Formula & Symmetry & Case & Theory & Remark & Typical nearest-neighbour Si–Si separation [Å] & Typical nearest-neighbor distance from Si to Ir [Å] & Typical nearest-neighbour Ir–Ir separation [Å] \\
\hline
IrSi & Pnma & vacancies created by randomly removing Si atoms, defect-to-lattice-site ratio 3.0:100, corresponding to 6% of the silicon positions & PBEsol & a cell changed shape, which a film might not allow & 2.66 & 2.40 & 2.86 \\